With DFT-r2SCAN, we obtain for a BaF2MoO3(110) slab (space group P-1, No. 2) a specific surface energy of 0.3 J/m^2.
Calculations on N3Zn5 (space group R-3, No. 148) with DFT-r2SCAN yield a net magnetic moment μ of 0.0 μ_B/atom.
With r2SCAN+U, we obtain for CrF5V (space group C2/c, No. 15) a heat of formation of -3.0 eV atom⁻¹.
With r2SCAN+U, we obtain for CuFeMgO3 (space group P2_1/m, No. 11) a heat of formation of -1.9 eV atom⁻¹.
With r2SCAN+rVV10, we obtain for S5SbSc2 (space group P-1, No. 2) a volume per atom of 23 A^3/atom.
With DFT-r2SCAN, we obtain for As2Au2CaSr (space group P-3m1, No. 164) a net magnetic moment μ of 0.0 μ_B/atom.
With DFT-r2SCAN, we obtain for FeMg6Ru3 (space group R32, No. 155) a heat of formation of 0.0 eV atom⁻¹.
With r2SCAN+U+rVV10, we obtain for CoCuGeO4 (space group Imma, No. 74) a bulk modulus B of 184 GPa.
With DFT-r2SCAN, we obtain for the (061) surface of NiZnP2 (space group Cmcm) (no spin) a specific surface energy of 0.8 J/m^2.
With DFT-r2SCAN, we obtain for AlCo4Fe2Ge (space group R-3m, No. 166) a G of 114 GPa and an elastic modulus of 289 GPa.
With DFT-r2SCAN, we obtain for Mo6O21Sr8 (space group P1, No. 1) a ρ of 5.77 g/cc, a formation energy with respect to competing phases of 61 meV/atom, a cohesive energy (E_coh) of 5.72 eV atom⁻¹ and a N(E_F) of 0.05 per eV per atom.
With DFT-r2SCAN, we obtain for As3Ca3Zr4 (space group Im-3m, No. 229) (remark: the magnetic order is undecided) a net magnetic moment μ of 0.0 μ_B/atom.
Calculations on Pd4Si3 (space group Pnma, No. 62) (nonmagnetic calculation) with DFT-r2SCAN yield a volume per atom of 15 A^3/atom.
With r2SCAN+rVV10, we obtain for SiAs2S5 (space group P212121) a volume per atom of 27 A^3/atom.
Calculations on Be4MgN4Zn (space group R3m, No. 160) with DFT-HSE06 yield a computed E_g^dir of 3.83 eV.
Calculations on AlCuPY (space group P-4m2, No. 115) with r2SCAN+rVV10 yield a net magnetic moment μ of 0.0 μ_B/atom.